Calculated properties

rVV10 gives Sn3N4 [I-43d] (at 15 GPa) a calculated minimum direct band gap of 0.941 eV. When Sn3N4 (γ, spinel, Fd-3m) at ambient pressure is measured, the band gap is 1.55 eV.
DFT-PBE predicts that cubic perovskite AlBiO3 [Pm-3m] has a conduction-band effective mass of 0.20 m₀.